Simulation summary

According to HSE06 hybrid DFT, a regular Si-Si bond with added N near the interface of SiO2 on Si0.75Ge0.25(001) strained to Si (within Si0.75Ge0.25, 1.6 Å from interface no. 1) (remark: one site in one model; the defect moves or rebonds away from this site; its rebonding leaves an atom further out short of a bond; this method missed its lab check) has a transition level above valence band of Si0.75Ge0.25 (+1/-1) of 0.72 eV.